{"compound": "FeCoPtNi", "space_group": "#47", "system": "(001) in-plane biaxial strain of +0.8%", "method": "SevenNet-l3i5 (machine-learned potential)", "energy relative to the unstrained cell [meV/atom]": 1.417, "mean in-plane stress, positive in tension [GPa]": 2.263}